Simulation summary

## Co1 O5 Sr1 Te1 in C2/c, (110) face, 10.4 Å slab
PBEsol results
net magnetization: 0.4 Bohr magnetons per atom

## Ga6NP2As3 in Pm, Zn substituting for Ga (site 6 of 6), 1 in 12
HSE06 results
remark: doubtful: it includes the strain energy of another functional's geometry
substitution energy: 1.1 eV

## Al1 Nb1 Ni1 Ru1 in I-4m2
PET-OMat-S (machine-learned potential) results
bulk modulus B0: 196 GPa

## CrB-type VB in Cmcm
r2SCAN results
density of states N(E) averaged over approximately EF ± 0.2 eV: 0.281 states/eV per atom
avg. Fermi velocity vF: 4.147 10⁵ m/s